First-principles data

AlAs, H on the As site (H(As)), neutral, off-site H, vacancy–interstitial-like, defect concentration 1×10²⁰ cm⁻³ / r²SCAN + T-matrix and Boltzmann transport (remark: this method missed its lab check) / drop in κ_lat at T = 300 K: 73 % / defect contribution to the thermal resistivity at 300 K: 27 m K/kW
amorphous SiO2 dried to 1.4 free OH per nm², with strained Si atoms exposed, reaction BCl3 → BCl2* + Cl* (opening one of the surface's Si-O bonds), 1.45 nm² supercell, gas pressure 10 Pa / transition-state theory on optB88-vdW//r²SCAN+rVV10 (remark: r2SCAN+rVV10 missed its lab check on sticking probabilities; one patch of a glass that a learned potential made; the slab has a lower form) / Arrhenius parameter Ea for the rate constant from the adsorbed state at 250 °C: 0.25 eV / log10 of the rate constant from the adsorbed state in s⁻¹ at 250 °C: 11.0 / common logarithm of the rate coefficient for the reverse process (per second) at 250 °C: -1.0 / log10 of the forward turnover frequency in s⁻¹ at 250 °C, neglecting the reverse reaction: 3.2
perovskite CaTiO3 supercell of 8 formula units with 2 Ti replaced by Y and 1 O removed, minimum-energy configuration among those sampled, fully optimized, P1 symmetry, a ≤ b ≤ c in pseudocubic notation / DFT-PBEsol (remark: the same calculation in PBEsol on the r2SCAN+rVV10 structure missed its lab check) / high-frequency dielectric constant along a: 5.01 / ε∞ along b: 4.92 / optical permittivity ε∞ along c: 4.75
clean TiN(100), reaction AlMe2(OiPr) → AlMe2* + OiPr* (AlMe2(OiPr) = isopropoxodimethylaluminium), 1.16 nm² supercell / RPBE//r²SCAN+rVV10 (remark: r2SCAN+rVV10 missed its lab check on barriers) / activation energy from the adsorbed state: 1.89 eV / ΔETS (vs. separated reactants): 1.17 eV
a-Al2O3 with a surface OH coverage of 7.2 per nm², reaction PhSH → SPh* + H* (by S-H scission; PhSH = benzenethiol), 1.11 nm² supercell / HSE06-D3(BJ)//r²SCAN+rVV10 (remark: r2SCAN+rVV10 missed its lab check on barriers; one patch of a glass that a learned potential made; the slab has a lower form) / activation energy from the adsorbed state: 0.75 eV / ΔETS (vs. separated reactants): -0.46 eV
wurtzite ZnO (space group P63mc), Se on O's site, neutral, 1e20 defects/cm³, averaged over directions / HSE06 (partly with r²SCAN force constants) + T-matrix and Boltzmann transport (remark: the same calculation in r2SCAN missed its lab check) / lattice thermal conductivity κL at 200 K: 52.2 W m⁻¹ K⁻¹ / lattice thermal conductivity κL at 400 K: 26.1 W m⁻¹ K⁻¹ / lattice thermal conductivity κL at 600 K: 17.2 W m⁻¹ K⁻¹
cubic diamond (C), Si interstitial (Si(i)), q = -1, S = 1/2, n_def = 1 × 10²⁰ cm⁻³, no scattering by free electrons or holes / r²SCAN + T-matrix and Boltzmann transport (remark: this method missed its lab check on dopants that give free carriers; leaves out scattering by the defect's spin or reorientation) / drop in κ_lat at T = 300 K: 76 % / defect contribution to the thermal resistivity at 300 K: 1.4 m K/kW
fluorinated monoclinic HfO2(001), with 7.6 bridging F per nm², C atom (in C3H9Si; bonded to 3 H and Si; C-Si 1.87 Å) of reacted SiMe3Cl (split into C3H9Si (on O) and Cl (on Hf)), coverage 0.95 per nm² / r²SCAN ΔSCF on r²SCAN+rVV10 geometries (remark: its lab check passed, but had no case like this; one of several forms of this termination; the surface is metastable, as it has a lower form; other products may be lower) / C 1s XPS binding energy referred to the vacuum level of the surface before adsorption and calibrated to a single measured peak: 289.65 eV
monoclinic ZrO2 (space group P21/c), F-H pair (F(i)–H(i)), charge +1, spin 1/2, about C1 symmetry, nucleus: Zr with 7 O at 2.07 to 2.24 Å, 2.19 Å from the atom with the most spin / DFT-HSE06 (remark: the isotropic part is numerically unsure by about 3 MHz; the isotropic part lacks core polarization) / A(⁹¹Zr) principal value (smallest in magnitude): 9.26 MHz / ⁹¹Zr hyperfine interaction tensor eigenvalue of second-largest magnitude: 10.3 MHz / ⁹¹Zr principal hyperfine coupling constant of largest magnitude: 11.7 MHz
dissociative electron capture by gaseous GeH2FCl to give GeH2Cl⁻ and atomic fluorine / PBE0-D3(BJ)//ωB97X-D3(BJ) (remark: not checked against measurements) / thermochemical onset at 0 K: 2.97 eV
anatase TiO2 (space group I41/amd), Pt on the Ti site (Pt(Ti)) / r²SCAN with HSE06 band edges (remark: a charge may not be stable; such peaks were too low in GaN) / peak photon energy emitted if electron capture by the +1 charge state is radiative: 1.77 eV
the reaction SiHF* → SiH* + F* on Si-terminated TaSi2(10-12) / RPBE//rev-vdW-DF2 (remark: not checked against measurements; the surface itself rearranges) / reaction energy E_rxn, non-interacting separate adsorbates: -0.09 eV
aqueous [Pd(NH3)(H2O)3]²⁺, square planar, singlet / ωB97M-V/SMD//B3LYP-D4 with no outer waters / palladium–ammonia Wiberg bond order: 0.51 / Pd–Ow Wiberg bond index (min): 0.26 / largest Wiberg index between palladium and any aqua ligand: 0.31
clean Cu(111), inhibitor layer of 1-octanethiol (bound by OctSH → C8H17S* + ½ H2), in-plane cell area 1.48 nm², areal density of 0.7 molecules/nm² / r²SCAN+rVV10 / mean surface-adsorbate S-Cu bond length: 2.26 Å / average Bader charge on each molecule's largest adsorbed fragment: -0.42 e / difference in cell dipole moment, inhibited minus uninhibited surface (positive if its positive end points outward): 0.65 e Å
hfac* + N2H4* → Hhfac* + NH2NH* on Rh(211), Hhfac: hexafluoroacetylacetone (enol), hfac: hexafluoroacetylacetonate / optB88-vdW//rev-vdW-DF2 (remark: not checked against measurements) / reaction energy E_rxn, non-interacting separate adsorbates: -0.21 eV
aniline adsorbed on bare hexagonal La2O3(0001), coverage 0.83 per nm², intact / r²SCAN+rVV10 / deformation energy of the substrate: 0.30 eV / ΔE_def of the adsorbate: 0.03 eV / interaction energy of the strained adsorbate and surface in the distortion/interaction analysis: -1.49 eV / change in nonlocal dispersion energy on adsorption: -0.50 eV
gaseous Bi(vinyl), name: vinylbismuth / binary-encounter-Bethe (BEB) theory on Hartree-Fock orbitals with an ωB97M-V threshold (remark: not checked against measurements) / total electron-impact ionization cross section at 8 eV: 0.125 Å² / total electron-impact ionization cross section at 10 eV: 0.888 Å² / total electron-impact ionization cross section at 12 eV: 2.01 Å² / total electron-impact ionization cross section at 15 eV: 3.60 Å² / total electron-impact ionization cross section at 20 eV: 5.78 Å² / total electron-impact ionization cross section at 30 eV: 8.49 Å²
aqueous conversion of [Ru(NH3)(OH)4(H2O)] (octahedral, triplet) to [Ru(NH3)(OH)4] (trigonal bipyramidal, singlet), water gained or lost referenced to the liquid / ωB97M-V/SMD//B3LYP-D4 with no outer waters (remark: not checked against measurements) / ΔG° at 25 °C: -6.9 kJ/mol
monoclinic (P21/c) ZrO2 with Gd on 6.25% of cation sites and F on 3.12% of anion sites, σ = 0, single SQS configuration, Zr30Gd2O62F2 / DFT-r2SCAN (remark: not checked against measurements) / shortest pseudocubic lattice parameter: 5.185 Å / intermediate pseudocubic lattice constant: 5.237 Å / length of the longest pseudocubic cell edge: 5.362 Å
Si0.5Ge0.5(100)-(2×1), with one F on each dimer atom, etch step (*Ge)2(*GeF)SiF + HF(g) → (*Ge)(*GeF)SiF2 + *GeH (HF breaking the Si-Ge back bond), at the Si that starts bonded to F at 1.59, Ge at 2.38, Ge at 2.38 and Ge at 2.46 Å, whose 2.38 Å bond breaks, 1.22 nm² cell / r²SCAN+rVV10 (remark: one random arrangement of the alloy) / d(Si–F) of the new bond in the product: 1.58 Å / d(Ge–H) of the new bond in the product: 1.54 Å
fifth transition state in the aqueous cleavage of the Ti-O bond of Ti(OH)3-OTi(OH)3 (a cluster model of TiO2) by H2PO4⁻, 3 further explicit waters, etchant at 1 mol/L, a path on which the metal first binds the new group; at this point: Ti-O breaks / ωB97M-V/SMD//B3LYP-D4 / Ti-O Wiberg bond order (bond to the leaving group): 0.05 / partial charge on the central Ti from IAO population analysis: 1.50 e / IAO atomic charge on the departing O atom: -0.78 e
gas-phase formation of TiHF3 and Al(CH3)2F from TiF4 and AlH(CH3)2 via ligand exchange / ωB97X-D3(BJ) / d(Ti-F) for the reacting bond of reactant 1: 1.74 Å / Ti-F Mayer BO (reacting bond, reactant 1): 0.98 / Hirshfeld partial charge on the Ti atom of the first reactant: 0.84 e / d(Al–H) of the reacting bond in the second reactant: 1.59 Å / Mayer bond order of the second reactant's reacting aluminum–hydrogen bond: 0.94 / Hirshfeld charge on Al in the second reactant: 0.55 e
amorphous Si2N2O with 1.7 NH2, 3.4 OH and 3.4 NH per nm², etch step (*NH)(*O)SiF2 + HF(g) + HF(g) → (*O)SiF3···*NH2 + HF(g) (HF adding across the Si-N back bond, with a second HF as the proton's relay; once the site has reacted with 1 HF), at the Si that starts bonded to F at 1.58, F at 1.60, O at 1.62 and N at 1.68 Å, 1.18 nm² cell / transition-state theory on HSE06-D3(BJ)//r²SCAN+rVV10 (remark: r2SCAN+rVV10 missed its lab check on barriers; a higher saddle may lie on the way; its edge-sharing tetrahedra may be unusually reactive; one patch of a glass that a learned potential made; one site of one small amorphous model; the surface is metastable, as it has a lower form) / base-10 logarithm of the first-order rate constant in s⁻¹ for reaction of the adsorbed reactant at 25 °C: -5.6 / base-10 logarithm of the first-order rate constant in s⁻¹ for reaction of the adsorbed reactant at 250 °C: 1.7 / base-10 logarithm of the first-order rate constant in s⁻¹ for reaction of the adsorbed reactant at 600 °C: 5.5
bare Si(001)-2×1, band of the Si-H stretch of SiH bonded to three Si (one mode per cell) at the reacting site after the step NH3(g) → NH2* + H* (at the two atoms of one dimer (bare Si and bare Si)), cell area 2.4 nm² / r²SCAN+rVV10 (remark: the product may have lower forms) / harmonic frequency: 2155 cm-1 / anharmonic frequency (Morse estimate): 2074 cm-1 / vibrational wavenumber in the harmonic approximation with hydrogen exchanged for deuterium: 1550 cm-1